{"formula": "4Ha-tantalum(IV) selenide", "xc": "r2SCAN+rVV10", "energy of formation [eV/atom]": -0.94}
{"formula": "Sr4ScAlO6Cl2", "sg": "Pmma", "case": "(001) surface", "xc": "r2SCAN+rVV10", "semilocal ionisation energy [eV]": 6.06, "semilocal electron affinity [eV]": 1.68}